| Formula | Symmetry | System | Theory | Remark | Result |
|---|---|---|---|---|---|
| c-silicon | - | platinum–carbon complex (Pt_Si–C_i), charge +1, spin 1/2, about Cs symmetry, nucleus: Si with 1 C at 1.81 Å, 3 Si at 2.34 to 2.44 Å and 1 Pt at 2.45 Å, 1.81 Å from the atom with the most spin | PBEsol on HSE06 geometries | - | N↑ − N↓ in the atom's Voronoi cell 0.020 electrons |
| non-crystalline SiO2 with 1 mol of OH per 6 mol of Si (simulation cell Si36O75H6) | - | one Ne atom, transition state at the bottleneck of one cell, ring of 13 Si and 13 O atoms, centered 1.86 Å from the nearest atom of the unperturbed glass, shortest contact Ne–H 2.26 Å | r2SCAN+rVV10 | the glass is a bond-switching model; the top is approximate, as no saddle converged | guest harm. vib. freq. (highest, glass fixed) 260 cm⁻¹; 2nd highest harmonic frequency of the guest (host atoms fixed) 150 cm⁻¹ |
| polar orthorhombic (Pca21) Hf0.5Zr0.5O2 with La on 12.5% of the cation sites and Ta on 12.5% of the cation sites | - | stress-free, one quasi-random Hf12Zr12La4Ta4O64 cell | PBEsol | not checked against measurements; the polar phase is strongly distorted | calculated electronic band gap (counting any defect levels) 3.67 eV |
| SiH2(NHtBu)2 adsorbed on Ru(0001), with a full layer of H in fcc hollows | - | associative (non-dissociative) adsorption at 0.63 nm⁻² | rev-vdW-DF2 | not checked against measurements; at best metastable, as a reacted form is lower in r2SCAN+rVV10 | ΔE_ads (negative means binding) -0.64 eV |
| gas-phase dissociative electron attachment e⁻ + ZnCl(Me-amd) → ZnCl + Me-amd⁻ | - | Me-amd: N,N'-dimethylacetamidinato | ωB97M-V//ωB97X-D3(BJ) | not checked against measurements | thermochemical threshold at 0 K 2.01 eV |
| ligand-exchange pathway from TiF4 + AlH(CH3)2 to TiHF3 + Al(CH3)2F in the gas phase | - | - | ωB97X-D3(BJ) | - | entropy of reaction at 298 K and 1 bar 15.9 J/(mol K); zero-point vibrational energy contribution to the heat of reaction 0.8 kJ/mol |
| dissociation of adsorbed MoO2Cl into adsorbed MoO2 and Cl on Mo(111) | - | - | RPBE//rev-vdW-DF2 | - | activation barrier relative to the adsorbed reactant 0.18 eV |
| pair of neutral O and Te atoms in vacuum | - | lowest state found, a positive value means Te is the positive end of the dipole | scalar-relativistic r2SCAN | - | μ at 0.2 Å separation -1.79 D; μ at 0.25 Å separation -2.30 D; μ at 0.3 Å separation -2.88 D; μ at 0.35 Å separation -3.81 D; μ at 0.4 Å separation -4.00 D; μ at 0.45 Å separation 1.69 D |
| amorphous InGaZnO_x (In/Ga/Zn molar ratio 3/1/2) | - | O atom (bonded to 4 In; 3.99 Å from the defect) at interstitial H (charge +1; as a hydroxyl; nearest metals Ga at 2.4 Å, In at 2.6 Å, In at 2.6 Å, Zn at 2.7 Å and In at 2.8 Å) | r2SCAN | not checked against measurements; a learned potential made the glass; without the cell's charged background, about 0.2 eV higher per unit of positive charge; with the core hole its sign may differ | initial-state O 1s binding energy relative to the average for oxygen in the defect-free film -0.32 eV; change in the atom's initial-state O 1s binding energy on introducing the defect 0.03 eV |
| 3C-silicon carbide | F-43m | molybdenum dopant on a silicon site (Mo_Si), q = +2, defect density 1×10²⁰ cm⁻³, RTA at 300 K, without phonon-carrier scattering | PBEsol (partly with r2SCAN force constants) + T-matrix and Boltzmann transport | the same calculation in r2SCAN missed its lab check on dopants that give free carriers; the defect's scattering is probably a little low; may not be converged in the phonon mesh; from a small supercell, whose images affect the defect strongly | frequency at which the cumulative κL reaches 50% of its total 2.1 THz; phonon mean free path at 50% cumulative thermal conductivity 1500 nm |
| cubic Rh (rhodium metal) | Fm-3m | phosphorus diffusing interstitially | RPBE + harmonic transition-state theory on rescaled r2SCAN geometries and vibrations | not checked against measurements; the small cell strains the saddle, raising its energy; most of the impurity would be trapped at vacancies, so a measured diffusivity would be lower | log₁₀ D (D in m²/s) at 100 °C -33.2; log₁₀ D (D in m²/s) at 400 °C -21.1; log₁₀ D (D in m²/s) at 800 °C -15.5; effective activation energy of diffusivity, −kB d(ln D)/d(1/T), at 400 °C 2.00 eV; base-10 logarithm of the Arrhenius prefactor for diffusion in m²/s at 400 °C -6.1 |
| low-density a-InGaZnO4 (ρ = 5.53 g/cm³) | - | Zn atom (neighbours O at 1.99, 1.99 and 2.03 Å; H at 1.76 Å; nearest metal Ga at 2.89 Å; 1.76 Å from the defect) at an O vacancy holding one H (charge +1; as H on metal; the missing O was bonded to 3 In and 1 Zn; nearest metals In at 1.8 Å, In at 2.5 Å, In at 2.8 Å, In at 2.9 Å and Zn at 3.0 Å) | HSE06 on r2SCAN geometries | such values missed their lab check; a learned potential made the glass | QCC C_Q for Zn-67 27.1 MHz; quadrupolar asymmetry 0.53 |